Calculated properties

crystal & symmetry & case & lab value & method & remark & E_f [eV atom⁻¹] \\
\hline
Ge2Sb2Te5 & Cm, monoclinic & - & Ge2Sb2Te5 (layered tetradymite-like, P-3m1): formation enthalpy = -96.16 kJ/mol (298 K, silver-saturated, extrapolated from 455-505 K, EMF of galvanic cells) & AM05 & doubtful: it includes the strain energy of another functional's geometry & -0.06 \\
PtNiAl2 intermetallic & P21, monoclinic & - & - & MACE-MPA-0 (machine-learned potential) & - & -0.84 \\
W6Mo intermetallic & C2/m, monoclinic & - & - & DFT-PBE & doubtful: it includes the strain energy of another functional's geometry & 0.01 \\
HfTaSe2Te2 & Pm, monoclinic & - & - & PET-OMAD-S (machine-learned potential) & doubtful: it includes the strain energy of another functional's geometry & -0.80 \\
HfZrTi3MoN6 & Cm, monoclinic & - & - & DFT-PBE & doubtful: it includes the strain energy of another functional's geometry & -1.66 \\
marcasite FeS2 & - & - & formation enthalpy = -169.4 kJ/mol (marcasite, 298 K) & DFT-r2SCAN & doubtful: it includes the strain energy of another functional's geometry & -0.52 \\
delafossite AgRhO2 & - & - & - & DFT-PBE & doubtful & -0.58 \\
tantalum niobium nitride TaNb5N6 & P-6m2, hexagonal & - & - & DFT-r2SCAN & - & -1.38 \\
Nb2MoSi6 & C222 & - & - & DFT-PBEsol & - & -0.62 \\
Mg2AsI & R3m, rhombohedral & - & - & DFT-PBE & doubtful: it includes the strain energy of another functional's geometry & -0.65 \\
Sn2SSe3 & Pc & sheet, 1 layer & - & DFT-r2SCAN & doubtful: it includes the strain energy of another functional's geometry & -0.43 \\
Cs2PbCdBr3Cl3 & Pmmm & - & - & DFT-PBE & doubtful: it includes the strain energy of another functional's geometry & -1.45 \\